Within HSE, the point defect C_P in Ga2AlN2P [#186] (1 in 6) is found to have a substitution energy E_sub of 0.6 eV.

Within TM, N substituting for S (site 2 of 3) in a sheet of HfPt2S3Se3 (1 in 9) (remark: doubtful: it includes the strain energy of another functional's geometry) is found to have a substitution energy E_sub of 3.1 eV.